Simulation summary

When In₂GaSe₂S₂ [P3m1] (under 8 GPa pressure) is calculated with PBE+D3(BJ), the average volume per atom is 22 Å³ per atom.
We ran DFT (LDA) on MoSSe [P3̄m1] and found that its average volume per atom is 18 Å³ per atom.
We ran DFT-r2SCAN on PbPd₂O₃ [Cmmm] and found that its average volume per atom is 15 Å³ per atom.
When InCuOTe [Pmm2] (under 0.5 GPa pressure) is calculated with DFT-PBEsol, the average volume per atom is 20 Å³ per atom.
We ran PBE+D3(BJ) on WMo2ReS8 [P-6m2] and found that its average volume per atom is 17 Å³ per atom.
When PtIrSi₂ [Pmn2₁] is calculated with DFT-PBE, the average volume per atom is 15 Å³ per atom.
We ran DFT-PBE on CdHgSe₂ [P4̄m2] and found that its average volume per atom is 30 Å³ per atom.
We ran PET-OMAD-S (machine-learned potential) on ReAl6 [Cmcm] (+1.6% uniaxial strain along [100]) and found that its average volume per atom is 16 Å³ per atom.